DFT results

Crystal	Space group	System	Theory	Result
GaIrPdZr	I-4m2, #119	Mössbauer hyperfine parameters of 193Ir	r2SCAN	chemical isomer shift of Ir relative to iridium metal 0.10 mm/s
CaTaIr2	P4/mmm	193Ir Mössbauer spectrum	r2SCAN	chemical isomer shift of Ir relative to iridium metal 1.08 mm/s
GeIrMg	P4/nmm, #129	Mössbauer hyperfine parameters of 193Ir	r2SCAN	chemical isomer shift of Ir relative to iridium metal -0.52 mm/s
Sr2SnIrO6	P21/c	193Ir Mössbauer spectrum	r2SCAN	chemical isomer shift of Ir relative to iridium metal -1.38 mm/s
IrSbSm	Pnma, #62	Mössbauer hyperfine parameters of 193Ir	r2SCAN	chemical isomer shift of Ir relative to iridium metal -0.10 mm/s
Ir2Al5	Cccm	193Ir Mössbauer spectrum	r2SCAN	chemical isomer shift of Ir relative to iridium metal 0.69 mm/s
B4Ir4Y	P4_2/n, #86	Mössbauer hyperfine parameters of 193Ir	r2SCAN	chemical isomer shift of Ir relative to iridium metal 0.11 mm/s
IrTaTiW	F-43m, #216	Mössbauer hyperfine parameters of 193Ir	r2SCAN	chemical isomer shift of Ir relative to iridium metal 1.29 mm/s; QS(Ir) 0.00 mm/s
FeIrRh6	Fm-3m, #225	Mössbauer hyperfine parameters of 193Ir	r2SCAN	chemical isomer shift of Ir relative to iridium metal 0.90 mm/s
IrNi5Se12	C2/m, #12	Mössbauer hyperfine parameters of 193Ir	r2SCAN+rVV10	chemical isomer shift of Ir relative to iridium metal -0.53 mm/s
Y2Ir6B	Fm-3m	193Ir Mössbauer spectrum	r2SCAN	chemical isomer shift of Ir relative to iridium metal 0.24 mm/s
IrRhTa6	Pm-3, #200	Mössbauer hyperfine parameters of 193Ir	r2SCAN	chemical isomer shift of Ir relative to iridium metal 1.42 mm/s; QS(Ir) 0.00 mm/s
IrPdZr6	I4/mmm, #139	Mössbauer hyperfine parameters of 193Ir	r2SCAN	chemical isomer shift of Ir relative to iridium metal 2.09 mm/s
AgIrMg3	Cmcm, #63	Mössbauer hyperfine parameters of 193Ir	r2SCAN	chemical isomer shift of Ir relative to iridium metal 0.33 mm/s
Ir2SnZr2	P4/mbm, #127	Mössbauer hyperfine parameters of 193Ir	r2SCAN	chemical isomer shift of Ir relative to iridium metal 1.32 mm/s
Al2IrPt	P4/mmm, #123	Mössbauer hyperfine parameters of 193Ir	r2SCAN	chemical isomer shift of Ir relative to iridium metal -0.57 mm/s
In3IrK	Pm-3m, #221	Mössbauer hyperfine parameters of 193Ir	r2SCAN	chemical isomer shift of Ir relative to iridium metal -0.34 mm/s; QS(Ir) 0.00 mm/s
Ba2IrRh	R3m, #160	Mössbauer hyperfine parameters of 193Ir	r2SCAN+rVV10	chemical isomer shift of Ir relative to iridium metal 2.33 mm/s
CsH6IrPb	P3m1, #156	Mössbauer hyperfine parameters of 193Ir	r2SCAN	chemical isomer shift of Ir relative to iridium metal 0.49 mm/s
Al4IrY	Cmcm, #63	Mössbauer hyperfine parameters of 193Ir	r2SCAN	chemical isomer shift of Ir relative to iridium metal 1.22 mm/s
CoIrLa8Pt2	P2/m, #10	Mössbauer hyperfine parameters of 193Ir	r2SCAN	chemical isomer shift of Ir relative to iridium metal 3.46 mm/s
IrO6ScY	P-31c, #163	Mössbauer hyperfine parameters of 193Ir	r2SCAN	chemical isomer shift of Ir relative to iridium metal 0.84 mm/s
IrRh2V	Amm2, #38	Mössbauer hyperfine parameters of 193Ir	r2SCAN	chemical isomer shift of Ir relative to iridium metal 1.06 mm/s
Al2Cu2IrPdZr2	P-4m2, #115	Mössbauer hyperfine parameters of 193Ir	r2SCAN	chemical isomer shift of Ir relative to iridium metal 1.31 mm/s